formula, space group, case, theory, remark, result
gas-phase reaction W(CO)5(PH3) → W(CO)5 + PH3, -, -, a collision-limit estimate on ωB97M(2)//PBE0-D3(BJ), not checked against measurements, common logarithm of an upper bound on the high-pressure-limit rate constant in s⁻¹ at 200 °C -1.5; common logarithm of an upper bound on the high-pressure-limit rate constant in s⁻¹ at 300 °C 1.9; common logarithm of an upper bound on the high-pressure-limit rate constant in s⁻¹ at 400 °C 4.2
o-HfO2, "Pca2_1, orthorhombic", "Sc dopant on a Hf site complexed with a Ta dopant on a Hf site (Sc_Hf–Ta_Hf), charge +1, spin 1/2, about C1 symmetry, nucleus: O with 3 Hf at 2.01 to 2.23 Å, 2.57 Å from the atom with the most spin", HSE06, the electron may be partly the host's own, isotropic hyperfine parameter a for ¹⁷O -13.8 MHz; ¹⁷O dipolar hyperfine coupling T (A∥ = a_iso + 2T) -14.5 MHz; CQ(¹⁷O) 2.04 MHz; EFG asymmetry (Vxx − Vyy)/Vzz 0.68; Voronoi spin population of the atom 0.083 electrons; s contribution to the site's PAW-sphere spin magnetisation 0.002 electrons
bare Ir(111), -, "band of the Mo-Cl stretch of Cl bonded to Mo (one mode per cell) at the reacting site after the step MoO2Cl2 → MoO2Cl* + Cl*, 1.0 nm² cell", PBEsol, such values missed their lab check in r2SCAN+rVV10; the product may have lower forms, vibrational frequency in the harmonic approximation 422 cm⁻¹
hydrogenated amorphous silicon (a-Si:H) containing 10% hydrogen (H12Si108 supercell), -, "reaction Si-H + CH3OH → Si-OCH3 + H2 of one molecule with one Si-H bond, at one 1.5 Å bond picked for a low transition state, with the attacked Si bonded to H at 1.50, Si at 2.32, Si at 2.36 and Si at 2.37 Å, and the leaving H to 1 Si, in the product", r2SCAN+rVV10, a learned potential made the glass, separation between the Si under attack and the incoming molecule's O 1.66 Å
ferroelectric o-phase (Pca21) Hf0.5Zr0.5O2 (001) layer between two grounded Ti-terminated TiN (111) contacts, -, "8 cation planes thick, ordered alloy, rock-salt TiN strained to fit the film, abrupt single-domain model, polarization counted from cubic fluorite, with V in place of all the outermost cations and 1/2 O added for each outermost cation at its top interface, polarized toward the top interface", LDA on r2SCAN+rVV10 geometries, not checked against measurements; sensitive to spin, out-of-plane electric field in the film (negative when opposite to the polarization) 4.6 MV/cm
"Si(111)(2×2) surface reconstructed with adatoms and rest atoms, no adsorbates", -, "etch step NF3(g) → F (on 1 Si) + NF2 (on 1 Si) (NF3 breaking its N-F bond), 1.54 nm^2 surface supercell", r2SCAN+rVV10, -, "change in zero-point energy from the adsorbed state to the transition state -0.03 eV; ZPE correction to ETS (referenced to separated reactants) -0.02 eV; ΔZPE_ads (before reaction) 0.01 eV; zero-point correction to ΔEr, infinitely separated reactants to product 0.02 eV"
amorphous In-Ga-Zn-O (In:Ga:Zn = 5:1:3), -, "O atom (bonded to 1 In, 1 Ga and 1 Zn; 3.93 Å from the defect) at interstitial H (charge -1; as H on metal; nearest metals Zn at 1.7 Å, In at 1.9 Å, Zn at 2.6 Å, In at 3.2 Å and In at 3.3 Å)", r2SCAN, such values missed their lab check; a learned potential made the glass; usually not the lowest form at this charge; includes a lasting rearrangement of the glass, NQCC C_Q for ¹⁷O 4.42 MHz; electric-field-gradient (EFG) asymmetry η 0.83
"SiHCl3 adsorbed on (100)-oriented, Co/Si-terminated CoSi after predeposition of 20.5 Co atoms per nm²", -, cell cross-section 1.17 nm^2, optB88-vdW//rev-vdW-DF2, the same calculation in rev-vdW-DF2 missed its lab check on clean surfaces; it may split as it lands, E_ads (negative if bound) -0.73 eV
α-Al2O3, "R-3c, rhombohedral", "Hf dopant on an Al site complexed with a Si dopant on an Al site (Hf_Al–Si_Al), charge +1, spin 1/2, about C3 symmetry, nucleus: O with 2 Al at 1.80 to 1.81 Å and 1 Hf at 2.04 Å, 2.39 Å from the atom with the most spin, mean of 3 alike", HSE06, this charge is never the stable one, smallest-magnitude principal value of the ¹⁷O hyperfine tensor -46.9 MHz; ¹⁷O HFC principal value Aii (second largest in magnitude) -47.3 MHz; largest-magnitude principal value of the ¹⁷O hyperfine tensor -98.2 MHz; core contribution to the ¹⁷O Fermi contact term 13.2 MHz
amorphous In-Zn oxide (In:Zn = 1:2), -, "O atom (bonded to 1 In and 3 Zn; 2.51 Å from the defect) at interstitial H (charge -1; as H on metal; nearest metals Zn at 1.6 Å, Zn at 1.7 Å, In at 2.8 Å, Zn at 2.8 Å and Zn at 3.3 Å)", HSE06 on r2SCAN geometries, such values missed their lab check; a learned potential made the glass; usually not the lowest form at this charge, NQCC C_Q for ¹⁷O -1.73 MHz
N vacancy near the interface of Si3N4 deposited on the polar faces of Al0.25Ga0.75N, -, "d = 5.9 Å from interface 2 into Al0.25Ga0.75N, (000-1) N-face of Al0.25Ga0.75N abutting Si3N4, NN: 2 Al + 2 Ga", HISS, one site in one model; the same calculation in HSE06 missed its lab check, U_eff (q = 0) 0.09 eV
amorphous In-Ga-Zn-O (In:Ga:Zn = 2:1:2), -, "O atom (bonded to 2 In and 2 Zn; 2.36 Å from the defect) at an O vacancy (charge +2; the missing O was bonded to 2 In, 1 Ga and 1 Zn; nearest metals Ga at 1.6 Å, Zn at 1.9 Å, In at 2.5 Å, In at 2.7 Å and In at 3.3 Å)", HSE06 on r2SCAN geometries, such values missed their lab check; a learned potential made the glass; includes a lasting rearrangement of the glass, NQCC C_Q for ¹⁷O -3.29 MHz